{"compound": "BiGdRa2O6", "space_group": "No. 225", "method": "DFT (r2SCAN)", "energy cost of O2 loss [eV per molecule]": 4.51, "relative mass loss Δm/m0 for the first O2 release step [%]": 1.7}
{"compound": "FeNdRa2O5", "space_group": "No. 14", "method": "r2SCAN+U", "energy cost of O2 loss [eV per molecule]": 7.07, "relative mass loss Δm/m0 for the first O2 release step [%]": 3.3}
{"compound": "PbCa2O4", "space_group": "No. 55", "method": "DFT (r2SCAN)", "energy cost of O2 loss [eV per molecule]": 2.35, "relative mass loss Δm/m0 for the first O2 release step [%]": 4.6}
{"compound": "PuInBa2O6", "space_group": "No. 225", "method": "DFT (r2SCAN)", "energy cost of O2 loss [eV per molecule]": 5.86, "relative mass loss Δm/m0 for the first O2 release step [%]": 1.1}
{"compound": "SrLaFe2O6", "space_group": "Cm", "method": "r2SCAN+U", "energy cost of O2 loss [eV per molecule]": 1.44, "relative mass loss Δm/m0 for the first O2 release step [%]": 1.8}
{"compound": "V3MgCu4KO13", "space_group": "No. 11", "method": "DFT (r2SCAN)", "remark": "the crystal is unstable", "energy cost of O2 loss [eV per molecule]": 2.93}
{"compound": "FeNa4O5", "space_group": "No. 2", "method": "r2SCAN+U", "remark": "the crystal is unstable", "energy cost of O2 loss [eV per molecule]": -0.19}
{"compound": "AgLa2O4", "space_group": "No. 64", "method": "DFT (r2SCAN)", "energy cost of O2 loss [eV per molecule]": 1.51, "relative mass loss Δm/m0 for the first O2 release step [%]": 3.6}
{"compound": "double perovskite OsZnBa2O6", "method": "DFT (r2SCAN)", "energy cost of O2 loss [eV per molecule]": 4.46, "relative mass loss Δm/m0 for the first O2 release step [%]": 4.6}
{"compound": "Ag2LaO4", "space_group": "No. 88", "method": "DFT (r2SCAN)", "energy cost of O2 loss [eV per molecule]": 0.74, "relative mass loss Δm/m0 for the first O2 release step [%]": 5.7}
{"compound": "NiLaO3", "space_group": "No. 167", "method": "DFT (r2SCAN)", "energy cost of O2 loss [eV per molecule]": 3.54, "relative mass loss Δm/m0 for the first O2 release step [%]": 3.3}
{"compound": "β-Cu2P2O7", "space_group": "No. 12", "method": "vdW-DF3-opt2", "energy cost of O2 loss [eV per molecule]": 3.99}
{"compound": "Sr3LiSbO6", "space_group": "No. 167", "method": "DFT (r2SCAN)", "energy cost of O2 loss [eV per molecule]": 6.38, "relative mass loss Δm/m0 for the first O2 release step [%]": 8.2}
{"compound": "Ra2LiIO6", "space_group": "No. 225", "method": "DFT (r2SCAN)", "energy cost of O2 loss [eV per molecule]": 2.69, "relative mass loss Δm/m0 for the first O2 release step [%]": 9.4}
{"compound": "CrLiRbO4", "space_group": "No. 159", "method": "r2SCAN+U", "energy cost of O2 loss [eV per molecule]": 2.39, "relative mass loss Δm/m0 for the first O2 release step [%]": 3.8}
{"compound": "BiNdRa2O6", "space_group": "No. 12", "method": "DFT (r2SCAN)", "energy cost of O2 loss [eV per molecule]": 4.23, "relative mass loss Δm/m0 for the first O2 release step [%]": 1.8}
{"compound": "Ra3BaCo4O12", "space_group": "Cm", "method": "r2SCAN+U", "remark": "the crystal is unstable", "energy cost of O2 loss [eV per molecule]": -2.24}
{"compound": "Ag2BaO4", "space_group": "No. 88", "method": "DFT (r2SCAN)", "energy cost of O2 loss [eV per molecule]": 1.03, "relative mass loss Δm/m0 for the first O2 release step [%]": 6.1}
{"compound": "Cs4Mn3V4O15", "space_group": "C2/m", "system": "species: O2", "method": "r2SCAN+U", "energy cost of O2 loss [eV per molecule]": 5.57, "relative mass loss Δm/m0 for the first O2 release step [%]": 1.8}
{"compound": "PbLi2K2O4", "space_group": "No. 2", "method": "DFT (r2SCAN)", "remark": "the crystal is unstable", "energy cost of O2 loss [eV per molecule]": 1.68}
{"compound": "TlPO4", "space_group": "Cmcm", "method": "DFT (r2SCAN)", "energy cost of O2 loss [eV per molecule]": 0.57, "relative mass loss Δm/m0 for the first O2 release step [%]": 2.7}
{"compound": "PbK2O3", "space_group": "No. 12", "method": "DFT (r2SCAN)", "energy cost of O2 loss [eV per molecule]": 2.59, "relative mass loss Δm/m0 for the first O2 release step [%]": 3.2}
{"compound": "BiGdBa2O6", "space_group": "No. 148", "method": "DFT (r2SCAN)", "energy cost of O2 loss [eV per molecule]": 3.83, "relative mass loss Δm/m0 for the first O2 release step [%]": 2.2}
{"compound": "PbCaNa2O4", "space_group": "No. 12", "method": "DFT (r2SCAN)", "remark": "the crystal is unstable", "energy cost of O2 loss [eV per molecule]": 3.14}